First-principles data

LDA predicts that a substitutional Mg impurity at the Al site (3-fold site) in BaSr4InAl5 [P-6m2] (1 in 20) (remark: doubtful: it includes the strain energy of another functional's geometry) has a substitution energy of 0.58 eV.

HSE06 gives a substitutional Au impurity at the Pt site (next to 11 Fe and 1 Mn) in MnFe8Pt3 [P2/m] (1 in 6) (remark: not the ground state; doubtful: it includes the strain energy of another functional's geometry) a substitution energy of 0.50 eV.

GAM gives a substitutional In impurity at the Hf site in HfSn3S7Te [P3m1] (1 in 4) (remark: doubtful: it includes the strain energy of another functional's geometry) a substitution energy of 3.63 eV.

PBEsol predicts that Sc substituting for Hf in Hf2MnPd9 [P4/mmm] (1 in 4) has a substitution energy of 0.23 eV.

TM predicts that Ta substituting for Sr in SrHgPb [Cmc21] (1 in 8) (remark: doubtful: it includes the strain energy of another functional's geometry) has a substitution energy of 4.97 eV.

PET-OMat-S (machine-learned potential) gives I substituting for Se in Sc4As3Se [Cmmm] (1 in 4) a substitution energy of 2.01 eV.

r2SCAN+rVV10 predicts that a substitutional Zn impurity at the Bi site in kusachiite (Bi2CuO4) (1 in 8) (remark: not the ground state) has a substitution energy of 0.88 eV.

r2SCAN gives a substitutional Na impurity at the Sr site in LiSrBi [Pnma] (1 in 8) a substitution energy of 1.64 eV.

PET-OMAD-S (machine-learned potential) gives Te substituting for In in rock-salt InN [Fm-3m] (1 in 16) a substitution energy of 2.11 eV.

SevenNet-l3i5 (machine-learned potential) gives a substitutional Cl impurity at the F site (site 1 of 3) in CuZnF5 [C2/c] (1 in 20) (remark: not the ground state) a substitution energy of 1.71 eV.

vdW-DF2 predicts that a substitutional Ni impurity at the Sn site in A15 Nb3Sn (1 in 8) has a substitution energy of 0.26 eV.

PBEsol gives As substituting for Se (next to 3 Cu and 1 Hf) in Cu2HfSe2Te [P-1] (1 in 8) a substitution energy of 1.48 eV.

r2SCAN+SOC gives a substitutional Zn impurity at the Al site in La2PtAl3 [R-3m] (1 in 12) a substitution energy of 0.37 eV.

PET-OMat-S (machine-learned potential) gives Al substituting for Ag in delafossite AgInO2 [R-3m] (1 in 16) a substitution energy of -1.79 eV.

PET-OMAD-S (machine-learned potential) gives Ge substituting for Ga (site 2 of 4) in InGa2AsSb2 [P3m1] (1 in 12) a substitution energy of 0.65 eV.

r2SCAN predicts that Mo substituting for Ru (8-fold site) in V4Ru3Co [P4/mmm] (1 in 12) has a substitution energy of -0.09 eV.